First-principles data

Compound	Symmetry	System	Theory	Remark	Result
WNiB2	Pnma	-	r2SCAN	-	ρ_calc 12.07 g cm⁻³; E_compound − E_competing phases 32 meV/atom; cohesive energy 6.59 eV atom⁻¹; DOS at the Fermi level 0.22 per eV per atom
Ti5Se8	C2/m	-	r2SCAN+rVV10	the magnetic order is undecided	site magnetic moment (max.) 0.49 μB; magnetization 0.00 T; magnitude of the spin polarisation of the Fermi-level density of states 0.00 %; energy by which FM order is favored over the best competing order -3 meV per magnetic atom
V3Mn2Ru	P4/mmm	-	r2SCAN+rVV10	-	net magnetization 0.0 μB/atom
α-B2O3	-	wavelength: 248, thickness: 2000, diameter: 50, bias: 3, gap: HSE06, bands: semilocal, hole mobility: 0.31	AMSET (on r2SCAN's bands)	with an input set by hand	photodiode electron mobility μn 12.7 cm²/(V s)
Sr3Zn2Bi4	C2/m	-	r2SCAN, for the best-conducting or the mean polarisation	above a zero of ε1 at 0.72 eV that is too damped to count	lowest plasmon resonance energy (max-conductivity or avg. polarization) 11.44 eV
Si3C	P-4m2	-	r2SCAN	-	ΔHf 0.3 eV atom⁻¹
Hg2CdTe2Se	Cmc21	-	r2SCANh	-	calculated minimum direct band gap 0.50 eV; ρ_calc 7.12 g cm⁻³; E_compound − E_competing phases 36 meV/atom
AgCd2AlSe4	I-42m	-	r2SCAN	-	r2SCAN Boltzmann-transport lattice thermal conductivity κl along the best-conducting direction at 300 K 1.94 W/(m·K)
Mg2ZnP2	P3m1	-	r2SCAN	-	ρ_calc 3.19 g cm⁻³; E_compound − E_competing phases 15 meV/atom; cohesive energy 2.97 eV atom⁻¹
A15 Mo3Si	Pm-3n	-	r2SCAN, intrinsic part, bands filled at 300 K	-	SHC for spin along the spin-current direction (r2SCAN) 0 ħ/e S/cm; spin Hall conductivity (r2SCAN) -262 ħ/e S/cm
FeNb2O6	Pbcn	-	r2SCAN	the magnetic order is undecided	net magnetization 0.4 μB/atom
AlSb(BO3)2	R-3	-	r2SCAN	without LO-TO splitting	highest Γ-point phonon frequency 1260 cm-1
In3SbSe6	C2/m	-	r2SCAN+rVV10	-	ΔHf -0.5 eV atom⁻¹
cubic perovskite BaBiO3	-	(221) slab	r2SCAN	perhaps lowered by a distortion	surface energy per unit area 0.6 J/m^2
Ta2Se3	P21/m	(10-1) slab	r2SCAN+rVV10	-	surface energy per unit area 0.3 J/m^2
Ag2GaBS4	I-4	(121) surface	r2SCAN	-	surface energy per unit area 0.5 J/m^2
Si7C	P-43m	-	HSE06, of the electrons alone, at long wavelengths	-	Δn 0.000; n 3.427
TlSn2Se3	Immm	(105) slab	r2SCAN+rVV10	-	work function Φ 4.4 eV
Nb4AlC2	Cmcm	-	G₀W₀@r2SCAN	-	G0W0 electron lifetime at 2 eV 8.5 fs; hot-electron inelastic mean free path at 2 eV calculated with G0W0 2.3 nm; hot-electron inelastic mean free path at 5 eV calculated with G0W0 0.6 nm; quasihole lifetime at 2 eV from one-shot GW 8.7 fs; hole λ_inel (2 eV, G₀W₀) 1.9 nm
Y4ThN5	C2/m	-	r2SCAN	-	net magnetization 0.0 μB/atom
CaZn4Te5	I-4m2	-	r2SCAN+rVV10	-	mean atomic volume 31 A^3/atom
BeSnSb2	I-42d	-	Boltzmann equation in r2SCAN+rVV10	-	r2SCAN BTE coherent share of κ_lat at 300 K 0.40 %; r2SCAN Boltzmann-transport lattice thermal conductivity anisotropy (highest/lowest direction) at 300 K 1.14; lowest directional κL at 300 K (r2SCAN, phonon BTE) 18.41 W/(m·K); mean ratio of phonon line width to phonon frequency at 300 K (DFT-BTE, r2SCAN) 0.45 %; direction-averaged lattice thermal conductivity κL at 300 K from dispersion-corrected r2SCAN 20.2 W/(m·K)
CaCuIn5	P4/mmm	-	r2SCAN	-	ρ_calc 6.81 g cm⁻³; E_compound − E_competing phases 34 meV/atom; cohesive energy 2.82 eV atom⁻¹; DOS at the Fermi level 0.38 per eV per atom
YSbTe	P4/nmm	-	r2SCAN+rVV10	-	compression modulus 67 GPa